First-principles data

maricite sodium manganese orthophosphate / r²SCAN+U / calculated min. direct gap 4.04 eV